Calculated properties

tetragonal RuYZn2 (I4/mmm) by r2SCAN -> E_form -0.30 eV per atom
rhombohedral C2MoSi (R3m) by RPA@r2SCAN -> E_form 0.32 eV per atom
tetragonal GeMo2Si3 (P4mm) by PBEsol -> E_form -0.50 eV per atom
orthorhombic AlCuSeTe (I212121) by r2SCAN -> E_form -0.56 eV per atom
trigonal FK2O2Rh (P-3m1) by r2SCAN -> E_form -1.80 eV per atom
tetragonal Ag2LaY3 (P4/mmm) by MACE-MPA-0 (machine-learned potential) -> E_form -0.21 eV per atom
rhombohedral AlAsCdS (R3m) by WC -> E_form -0.60 eV per atom
Ag2ZnPbSe4 (I-4) by rMS-RPBEl -> E_form -0.20 eV per atom
monoclinic Hg3SSeTe (Cc) by PET-MAD-S 1.6 (machine-learned potential) -> E_form -0.22 eV per atom
cubic Cr2Pt (Fd-3m) by PET-OMat-S (machine-learned potential) -> E_form -0.08 eV per atom
monoclinic Ir3Ni2RuSc6 (C2/m) by r2SCAN -> E_form -0.87 eV per atom
rhombohedral Pb3Se4Sn2Te (R3m) by LDA -> E_form -0.43 eV per atom
orthorhombic AlIn2N4Sc (Cmmm) by RPA@r2SCAN -> E_form -0.69 eV per atom
orthorhombic Co2Nb (Immm) by RPA@PBEsol (remark: doubtful: it includes the strain energy of another functional's geometry) -> E_form 0.05 eV per atom [experiment: Co2Nb (Fd-3m): formation enthalpy = -13.7 kcal/mol (298 K)]
tetragonal Fe2Pd5Pt (I4/mmm) by r2SCAN -> E_form -0.19 eV per atom
LuSc3GaN5 (R3m) by r2SCAN -> E_form -1.73 eV per atom